Task: estimate the DFT-r2SCAN result for a (10-10)-oriented surface of Ti2CN [#164] (7.8-Å-thick slab).
Answer: workfunction 2.9 eV

Task: estimate the DFT-PBEsol result for the (001) surface of CaMgO4 [P21/c] (10.3 Å film).
Answer: valence band maximum below the vacuum level 4.6 eV

Q: What does revPBE give for a (10-10)-oriented surface of Al2NP [#166] (5.5-Å-thick slab) (remark: doubtful: the k-mesh, or the interpolation on it, may be too coarse)?
A: The D(E) averaged from about 0.2 eV below to about 0.2 eV above EF is 0.258 states/eV per atom.

Q: What does DFT-PBEsol give for the (100) surface of KLaTi2O6 [I-42m] (5.5 Å film)?
A: The ⟨dNN⟩ is 1.966 Å, the vertical distance between the film's topmost and bottommost nuclei is 4.575 Å and the shortest interatomic distance is 1.765 Å.

Q: What does revPBE give for the Ta-Nb-W compound Ta5NbW6 [#8] (remark: doubtful: it includes the strain energy of another functional's geometry)?
A: The alloy formation enthalpy from the Amm2 parent compounds NbW and TaW is -5.091 meV/atom.

Task: estimate the rSCAN result for a (100) film of InBi (about 12 Å thick).
Answer: workfunction 4.2 eV

Q: What does LAK give for the (10-11) surface of R8 Si [R-3] (15.1 Å film, hydrogen-capped) (remark: doubtful: it includes the strain energy of another functional's geometry)?
A: The surface energy γ relative to the bulk crystal and gas-phase H2 is -0.128 J/m2.

Task: estimate the DFT-r2SCAN result for Co2Al5 [C2/m].
Answer: D(E) averaged from about 0.2 eV below to about 0.2 eV above EF 0.378 states/eV per atom

Task: estimate the DFT (LDA) result for W3TaMo2B2P2 [Pm].
Answer: computed band-gap energy 0.0 eV

Q: What does DFT-PBEsol give for neutral Zr on the Ba site in barium zirconium tin oxide (Ba2ZrSnO6) [#225] (vs. pure elements, 40 atoms/cell)?
A: The formation enthalpy is 4.2 eV.

Q: What does DFT-PBE give for FePtNi6 [Fm-3m]?
A: The D(E) averaged from about 0.4 eV below to about 0.4 eV above EF is 1.136 states/eV per atom, the spin polarization around the Fermi energy is -56.77 % and the largest local magnetic moment (spin contribution) is 2.938 Bohr magnetons.

Task: estimate the DFT-PBE result for a (1 0 0)-oriented surface of molybdenum diphosphide [#12] (14.9-Å-thick slab).
Answer: ⟨dNN⟩ 2.411 Å, vertical distance between the film's topmost and bottommost nuclei 13.09 Å and shortest interatomic distance 2.223 Å

Task: estimate the rev-vdW-DF2 result for neutral W on the Te site (next to 3 W) in NbWSe2Te2 [#156] (24-atom simulation cell).
Answer: D(E) averaged from about 0.4 eV below to about 0.4 eV above EF 0.610 states/eV per atom

Q: What does r2SCAN+D3(BJ) give for an isolated sheet of WSSe [#8] (2-layer slab)?
A: The EA is 3.7 eV.

Measurements on Ir (Fm-3m) find a vacancy formation energy of 1.97 eV.
Q: What does DFT-PBE give for a neutral Ir vacancy in fcc iridium (vs. pure elements, 27 atoms/cell) (remark: doubtful: it includes the strain energy of another functional's geometry)?
A: The formation enthalpy is 1.7 eV.

Task: estimate the DFT-PBE result for the (100) surface of NiAgIn4 [I422] (6.8 Å film).
Answer: D(E) averaged from about 0.2 eV below to about 0.2 eV above EF 0.484 states/eV per atom